Computed values

When Cs2GeSe4 [C2/m] is calculated with r2SCAN+rVV10, the ΔH_f is -0.9 eV/atom.

We ran r2SCAN+rVV10 on Th2PdSi3 [Fmmm] and found that its ΔH_f is -0.9 eV/atom.

We ran HSE06 on BeCu2SiTe4 [I-4] and found that its ΔH_f is -0.3 eV/atom.

We ran r²SCAN on FePt15Se16 [Fmm2] and found that its ΔH_f is -0.4 eV/atom.

When La2IrGe2 [C2/m] is calculated with r²SCAN, the ΔH_f is -0.9 eV/atom.

We ran r2SCAN+D4 on S6ScTa2 [C2/m] and found that its ΔH_f is -1.4 eV/atom.

When K3Au5In [Imma] is calculated with r²SCAN, the ΔH_f is -0.4 eV/atom.

When AlInO2 [Pna2_1] is calculated with r²SCAN, the ΔH_f is -2.3 eV/atom.